DFT results

compound; symmetry; system; functional; remark; ionization potential [eV]
1T-SnSSe; -; free-standing 2D crystal, 2 monolayers; optB88-vdW; doubtful; 6.57
TlBS3; P21/c, no. 14; (010) face, thickness t = 5.9 Å; PBEsol; -; 4.76